Simulation summary

We ran rev-vdW-DF2 on an ordered monolayer of the carboxylic acid C12H25NO2 (R-COOH → RCOO* + ½ H2, R = 11-aminoundecyl) on clean Ta(110) (5.21 molecules per nm², 2 per cell) (remark: this kind of calculation missed its lab check; such changes were mostly too negative; a carboxylate has bent over, and binds through its carbon too) and found that its change in work function on coating is -1.56 eV.
We ran rev-vdW-DF2 on an ordered monolayer of the thiol C10H5F17S (R-SH → RS* + ½ H2, R = 1H,1H,2H,2H-perfluorodecyl) on bare Ir(111) (2.24 molecules per nm², 1 per cell) (remark: this kind of calculation missed its lab check; such changes were mostly too negative) and found that its change in work function on coating is -0.50 eV.
We ran optB88-vdW on rev-vdW-DF2 geometries on an ordered monolayer of the phosphonic acid C12H27O3P (R-PO(OH)2 → RPO3* + H2, R = dodecyl) on clean Rh(111) (4.6 molecules per nm², 2 per cell) (remark: this kind of calculation missed its lab check; such changes were mostly too negative; noisy by about 0.05 eV) and found that its change in work function on coating is -1.07 eV.